[LAK on r2SCAN geometries] a-InGaZnO₄ obtained at a quenching rate of 270 K ps⁻¹, O atom (bonded to 1 Ga and 3 Zn; 2.93 Å from the defect) at an O vacancy (charge 0; the missing O was bonded to 2 Ga and 1 Zn; nearest metals Zn at 1.6 Å, Ga at 1.8 Å, Ga at 1.8 Å, Zn at 3.2 Å and In at 3.4 Å) (remark: such values missed their lab check; a learned potential made the glass; the sign means little, as η is near 1): quadrupole coupling C_Q of ¹⁷O = -2.21 MHz
[ωB97M-V//r2SCAN+rVV10] NMe3 adsorbed on amorphous SiO2 with 2.1 OSiMe3 and 2.1 OH per nm², molecularly adsorbed at 0.69 per nm² (remark: not checked against measurements; one small patch, and a learned potential made the glass; the surface is metastable, as it has a lower form): adsorption energy (negative if bound) = -0.48 eV